monoclinic TaAsO4 in C2/m, #12 was studied in r2SCAN+rVV10, where its magnitude of the As quadrupole coupling constant equals 216 MHz and its highest NQR transition frequency for As equals 110 MHz.

hexagonal Fr4K2BiSb in P-6m2, #187 was studied in r2SCAN+rVV10, where its magnitude of the Sb quadrupole coupling constant equals 29.9 MHz and its highest NQR transition frequency for Sb equals 8.96 MHz.

Within r2SCAN+rVV10, triclinic C21H14ClNO in P-1, #2 is found to have a magnitude of the N quadrupole coupling constant of 3.98 MHz, a highest NQR transition frequency for N of 3.11 MHz, a main component Vzz of the EFG tensor at Cl of 34.7 ×10²¹ V/m², a Cl quadrupolar asymmetry parameter ηQ of 0.11, a magnitude of the Cl quadrupole coupling constant of 68.5 MHz and a highest NQR transition frequency for Cl of 34.3 MHz.

tetragonal Ti4RuBi2 in I4/mcm, #140 was studied in r2SCAN, where its magnitude of the Ru quadrupole coupling constant equals 52.4 MHz, its highest NQR transition frequency for Ru equals 15.7 MHz, its main component Vzz of the EFG tensor at Bi equals 26.6 ×10²¹ V/m², its Bi quadrupolar asymmetry parameter ηQ equals 0.33, its magnitude of the Bi quadrupole coupling constant equals 271 MHz and its highest NQR transition frequency for Bi equals 44.8 MHz.

Within r2SCAN, HfVCAs in P-3m1 is found to have a magnitude of the V quadrupole coupling constant of 0.187 MHz, a highest NQR transition frequency for V of 0.040 MHz, a main component Vzz of the EFG tensor at As of -6.78 ×10²¹ V/m², an As quadrupolar asymmetry parameter ηQ of 0.00, a magnitude of the As quadrupole coupling constant of 51.0 MHz and a highest NQR transition frequency for As of 25.5 MHz.

Sr2InZrO6 in P21/c was studied in r2SCAN, where its magnitude of the In quadrupole coupling constant equals 23.0 MHz, its highest NQR transition frequency for In equals 3.68 MHz, its main component Vzz of the EFG tensor at Zr equals 1.07 ×10²¹ V/m², its Zr quadrupolar asymmetry parameter ηQ equals 0.07, its magnitude of the Zr quadrupole coupling constant equals 4.54 MHz and its highest NQR transition frequency for Zr equals 1.36 MHz.

Within r2SCAN, CaAuZn2Al in Imm2 is found to have a magnitude of the Al quadrupole coupling constant of 3.19 MHz and a highest NQR transition frequency for Al of 0.957 MHz.

monoclinic KLiCeS3 in P21/m, #11 was studied in r2SCAN+rVV10, where its magnitude of the Li quadrupole coupling constant equals 0.043 MHz, its highest NQR transition frequency for Li equals 0.024 MHz, its main component Vzz of the EFG tensor at Ce equals 9.57 ×10²¹ V/m² and its Ce quadrupolar asymmetry parameter ηQ equals 0.13.

Within r2SCAN+U, orthorhombic LaCoB3O7 in Cmme, #67 is found to have a magnitude of the Co quadrupole coupling constant of 103 MHz and a highest NQR transition frequency for Co of 20.2 MHz.

ScMnSi in P-62m was studied in r2SCAN, where its magnitude of the Mn quadrupole coupling constant equals 18.8 MHz and its highest NQR transition frequency for Mn equals 5.15 MHz.

Within r2SCAN+rVV10, monoclinic C4H14Cl2N2OV in C2/c, #15 is found to have a magnitude of the V quadrupole coupling constant of 8.66 MHz, a highest NQR transition frequency for V of 1.81 MHz, a main component Vzz of the EFG tensor at O of -1.68 ×10²¹ V/m², an O quadrupolar asymmetry parameter ηQ of 0.92, a magnitude of the O quadrupole coupling constant of 1.04 MHz and a highest NQR transition frequency for O of 0.279 MHz.

NpOI in P4/nmm was studied in r2SCAN+rVV10, where its magnitude of the I quadrupole coupling constant equals 62.4 MHz and its highest NQR transition frequency for I equals 18.5 MHz.

Within r2SCAN, tetragonal Tb2BiO2 in I4/mmm, #139 is found to have a magnitude of the O quadrupole coupling constant of 0.614 MHz and a highest NQR transition frequency for O of 0.184 MHz.

tetragonal Ti2RuCu in P4/mmm, #123 was studied in r2SCAN, where its magnitude of the Ru quadrupole coupling constant equals 32.5 MHz, its highest NQR transition frequency for Ru equals 9.75 MHz, its main component Vzz of the EFG tensor at Cu equals -0.61 ×10²¹ V/m², its Cu quadrupolar asymmetry parameter ηQ equals 0.00, its magnitude of the Cu quadrupole coupling constant equals 3.26 MHz and its highest NQR transition frequency for Cu equals 1.63 MHz.

triclinic RbCu2SnF8 in P-1, #2 was studied in r2SCAN+U, where its magnitude of the Cu quadrupole coupling constant equals 36.5 MHz, its highest NQR transition frequency for Cu equals 20.7 MHz, its main component Vzz of the EFG tensor at Sn equals -2.73 ×10²¹ V/m² and its Sn quadrupolar asymmetry parameter ηQ equals 0.65.

ZrPd3Au3 in P63/m was studied in r2SCAN, where its magnitude of the Pd quadrupole coupling constant equals 89.5 MHz and its highest NQR transition frequency for Pd equals 26.4 MHz.